First-principles data

ZrMoO5 in C2/c / r²SCAN+SOC / spin splitting ΔE<sub>VB</sub>: 0.00 meV / k-linear spin-splitting coefficient of the valence band: 0.00 eV Å / energy separation of the spin-split conduction bands: 0.00 meV / linear spin-splitting coefficient of the conduction band: 0.00 eV Å
CdPo in F-43m, no. 216 / r²SCAN+rVV10 / total solar absorptance of an opaque surface: 68 % / fraction of daylight transmitted by a 10-nm-thick film: 39 % / mean interband ε″ (800–2500 nm): 2.9